KCuTiTeSeS (P2_1/m) / r2SCAN meta-GGA / S 3p orbital occupancy per atom 4.8 / barycentre of the filled part of the S 3p band referenced to the valence band edge Ev -3.68 eV
Li6O(PO4)Cl (F-43m) / r2SCAN meta-GGA / P 3p orbital occupancy per atom 1.1 / barycentre of the filled part of the P 3p band referenced to the valence band edge Ev -5.28 eV / O 2p orbital occupancy per atom 5.2 / barycentre of the filled part of the O 2p band referenced to the valence band edge Ev -2.36 eV / Cl 3p orbital occupancy per atom 5.7 / barycentre of the filled part of the Cl 3p band referenced to the valence band edge Ev -1.39 eV
La3NiPd3 (Imm2) / r2SCAN meta-GGA / Pd 4d orbital occupancy per atom 9.2 / barycentre of the filled part of the Pd 4d band referenced to the Fermi energy -3.35 eV
Ti3VC4 (I4/mmm) / r2SCAN meta-GGA / Ti 3d orbital occupancy per atom 2.7 / V 3d orbital occupancy per atom 3.7 / barycentre of the filled part of the V 3d band referenced to the Fermi energy -3.47 eV / C 2p orbital occupancy per atom 3.3 / barycentre of the filled part of the C 2p band referenced to the Fermi energy -3.64 eV
chalcopyrite silver gallium telluride / r2SCAN+rVV10 / Ag 4d orbital occupancy per atom 9.9 / barycentre of the filled part of the Ag 4d band referenced to the valence band edge Ev -4.00 eV / Ga 4s orbital occupancy per atom 1.2 / barycentre of the filled part of the Ga 4s band referenced to the valence band edge Ev -7.35 eV / Ga 4p orbital occupancy per atom 1.9 / Te 5s orbital occupancy per atom 1.7
Nb2Co2Ni (Immm) / r2SCAN meta-GGA / Nb 4d orbital occupancy per atom 4.3 / barycentre of the filled part of the Nb 4d band referenced to the Fermi energy -2.58 eV / Co 3d orbital occupancy per atom 7.8 / barycentre of the filled part of the Co 3d band referenced to the Fermi energy -2.42 eV / Ni 3d orbital occupancy per atom 8.8 / barycentre of the filled part of the Ni 3d band referenced to the Fermi energy -2.02 eV
Hf6NiSn2 (P-62m) / r2SCAN meta-GGA / Hf 5d orbital occupancy per atom 3.1 / barycentre of the filled part of the Hf 5d band referenced to the Fermi energy -1.77 eV / Ni 3d orbital occupancy per atom 8.7 / barycentre of the filled part of the Ni 3d band referenced to the Fermi energy -2.78 eV / Sn 5s orbital occupancy per atom 1.3 / barycentre of the filled part of the Sn 5s band referenced to the Fermi energy -8.11 eV
Y3FeB7 (Cmcm) / r2SCAN meta-GGA / Y 4d orbital occupancy per atom 2.0 / barycentre of the filled part of the Y 4d band referenced to the Fermi energy -3.29 eV / Fe 3d orbital occupancy per atom 6.8 / barycentre of the filled part of the Fe 3d band referenced to the Fermi energy -2.15 eV / B 2p orbital occupancy per atom 2.5 / barycentre of the filled part of the B 2p band referenced to the Fermi energy -3.95 eV
NaIr4P12 (Im-3) / r2SCAN meta-GGA / Ir 5d orbital occupancy per atom 7.7 / barycentre of the filled part of the Ir 5d band referenced to the Fermi energy -4.95 eV / P 3p orbital occupancy per atom 3.4 / barycentre of the filled part of the P 3p band referenced to the Fermi energy -5.80 eV
LaYIn2 (P4/mmm) / r2SCAN meta-GGA / In 5s orbital occupancy per atom 1.2 / barycentre of the filled part of the In 5s band referenced to the Fermi energy -5.60 eV / In 5p orbital occupancy per atom 2.1 / barycentre of the filled part of the In 5p band referenced to the Fermi energy -1.81 eV
Na2SrGdF8 (I-4m2) / r2SCAN meta-GGA / Gd 5d orbital occupancy per atom 1.0 / barycentre of the filled part of the Gd 5d band referenced to the Fermi energy -2.08 eV / Gd 4f orbital occupancy per atom 6.9 / barycentre of the filled part of the Gd 4f band referenced to the Fermi energy -1.63 eV / F 2p orbital occupancy per atom 5.6 / barycentre of the filled part of the F 2p band referenced to the Fermi energy -1.21 eV
Ho3Rh9Sn3Si2 (P-62m) / r2SCAN meta-GGA / Sn 5p orbital occupancy per atom 2.6 / barycentre of the filled part of the Sn 5p band referenced to the Fermi energy -3.89 eV / Si 3p orbital occupancy per atom 2.7 / barycentre of the filled part of the Si 3p band referenced to the Fermi energy -4.59 eV
ZnAl10O16 (R3m) / r2SCAN meta-GGA / Zn 3d orbital occupancy per atom 9.9 / barycentre of the filled part of the Zn 3d band referenced to the valence band edge Ev -3.81 eV / Al 3p orbital occupancy per atom 0.7 / barycentre of the filled part of the Al 3p band referenced to the valence band edge Ev -4.00 eV / O 2p orbital occupancy per atom 5.2 / barycentre of the filled part of the O 2p band referenced to the valence band edge Ev -2.90 eV
V3S (P42/nbc) / r2SCAN meta-GGA / V 3d orbital occupancy per atom 4.1 / barycentre of the filled part of the V 3d band referenced to the Fermi energy -1.99 eV / S 3p orbital occupancy per atom 4.4 / barycentre of the filled part of the S 3p band referenced to the Fermi energy -7.10 eV
Ta10Ge6C (P-31m) / r2SCAN meta-GGA / C 2p orbital occupancy per atom 3.3 / barycentre of the filled part of the C 2p band referenced to the Fermi energy -5.00 eV
Co(CH4N2S)2(SCN)2 (P-1) / r2SCAN+rVV10 / H 1s orbital occupancy per atom 0.5 / barycentre of the filled part of the H 1s band referenced to the valence band edge Ev -8.82 eV / S 3p orbital occupancy per atom 4.4 / barycentre of the filled part of the S 3p band referenced to the valence band edge Ev -2.59 eV